Computed values

With RPBE//r2SCAN+rVV10, we obtain for a full inhibitor layer of butanethiol (bound by BuSH → C4H9S* + ½ H2) on bare (110) face of tungsten (1.48 nm² cell, 6.1 molecules per nm²) (remark: r2SCAN+rVV10 missed its lab check on layers' densities and losses) a mean reaction energy per molecule of -1.00 eV. Calculations on a full inhibitor layer of butanethiol (bound by BuSH → C4H9S* + ½ H2) on bare NiAl(110) slab (0.92 nm² cell, 6.5 molecules per nm²) with RPBE//r2SCAN+rVV10 (remark: r2SCAN+rVV10 missed its lab check on layers' densities and losses) yield a mean reaction energy per molecule of 0.35 eV.